- AgCuAl in P-3m1: HSE06 calculated electronic band gap 0.00 eV
- TaRuAs in F-43m: r²SCAN (remark: doubtful) effective mass of electrons 0.25 mₑ
- Hf₂TiS₆ in C2/m, No. 12: HSE12 calculated electronic band gap 1.62 eV
- ordered Zn₀.₄Cd₀.₆S₀.₄Te₀.₆ in Imm2, No. 44: HSE06 mean atomic volume 28.6 Å³ per atom
- EuAg₂GaGe in I4mm, No. 107: r²SCAN c13 62.68 GPa, c33 113.5 GPa, c44 36.61 GPa, max. atomic spin moment ms 6.832 μ_B, Poisson's ratio (Voigt–Reuss–Hill average) 0.307, longitudinal wave velocity of the polycrystalline aggregate 3.757 km s⁻¹
- ordered NaIn₀.₅Ga₀.₅Se₂ in I4̄, No. 82: PBEsol formation energy per atom -0.80 eV/atom
- LaGa6Al in P4/mmm: r²SCAN unit-cell edge length a 4.669 Å, c 7.331 Å, density 6.072 g/cm^3, mean nearest-neighbour distance 2.655 Å
- ZnGeSe2 in P3m1: HSE06 calculated direct band gap 1.898 eV